DFT results

Calculations on Hf$_2$Mo$_2$C$_3$ in C2/m with r²SCAN yield a ΔE$_f$ of -0.63 eV atom⁻¹.
Calculations on ordered In$_{0.5}$Al$_{0.5}$Bi in P2/m with r²SCAN+rVV10 yield a ΔE$_f$ of 0.05 eV atom⁻¹.
Calculations on Fe$_2$Pd$_3$CuAl$_6$ in P4/mmm with r²SCAN yield a ΔE$_f$ of -0.57 eV atom⁻¹.
Calculations on TiMoAl$_2$ in P2$_1$/m with r²SCAN yield a ΔE$_f$ of -0.39 eV atom⁻¹.
With r²SCAN, we obtain for Lu$_2$Mn$_3$Si in R-3m a ΔE$_f$ of -0.33 eV atom⁻¹.
With r²SCAN+U, we obtain for MoAsO$_4$ in P2$_1$/c a ΔE$_f$ of -1.67 eV atom⁻¹.
Calculations on MnFe$_2$IrO$_6$ in R3 with r²SCAN+U yield a ΔE$_f$ of -1.51 eV atom⁻¹.
Calculations on lanthanum vanadate (LaVO$_4$) in P6$_2$22 with r²SCAN yield a ΔE$_f$ of -3.22 eV atom⁻¹.
With r²SCAN, we obtain for TiO(SO$_3$) in P2$_1$/c a ΔE$_f$ of -2.18 eV atom⁻¹.
With r²SCAN+rVV10, we obtain for Ca$_3$MgSe$_4$ in Pm-3m a ΔE$_f$ of -2.08 eV atom⁻¹.
Calculations on MnCoIrSi in P4/nmm with r²SCAN yield a ΔE$_f$ of -0.57 eV atom⁻¹.
With r²SCAN, we obtain for MgBe$_8$C$_3$N$_2$ in I-4m2 a ΔE$_f$ of -0.59 eV atom⁻¹.
With r²SCAN, we obtain for Ca$_3$CuOsO$_6$ in R-3c a ΔE$_f$ of -2.22 eV atom⁻¹.
Calculations on V2MnIn5 in P4/mbm with r²SCAN yield a ΔE$_f$ of 0.01 eV atom⁻¹.
Calculations on Cu2MgSiTeSe3 in Cm with r²SCAN yield a ΔE$_f$ of -0.55 eV atom⁻¹.
Calculations on LiSr$_4$CuNi$_2$N$_4$ in Cmmm with r²SCAN yield a ΔE$_f$ of -0.59 eV atom⁻¹.